a-InGaZnO4 cooled at a rate of 3 × 10¹² K/s, In atom (bonded to 6 O; 2.94 Å from the defect) at interstitial H (charge -1; as H on metal; nearest metals Zn at 1.5 Å, Ga at 2.5 Å, Ga at 2.7 Å, In at 2.9 Å and Ga at 3.0 Å); r2SCAN (remark: such values missed their lab check, which had only other elements; a learned potential made the glass; usually not the lowest form at this charge; includes a lasting rearrangement of the glass); nuclear quadrupole interaction constant C_Q(¹¹⁵In) 218 MHz; quadrupole asymmetry parameter η 0.57